Within LAK on r2SCAN geometries, an O atom (of a hydroxyl; neighbours Ga at 1.96 Å (which has 4 O), Zn at 2.03 Å (4 O), In at 2.48 Å (5 O); H at 0.983 Å; 0.98 Å from the defect) at interstitial H (charge -1; as a hydroxyl; nearest metals Zn at 2.3 Å, Ga at 2.4 Å, Zn at 2.6 Å, Ga at 2.7 Å and Zn at 2.7 Å) in non-crystalline InGaZnO₄ (remark: such values missed their lab check; a learned potential made the glass; the structure isn't a minimum in HSE06; it may ionize in a larger cell; metals trap two of the electrons, and in HSE06 such forms are almost never as stable as charge +1; includes a lasting rearrangement of the glass) is found to have a ¹⁷O C_Q of -5.41 MHz and a quadrupole asymmetry parameter η of 0.31.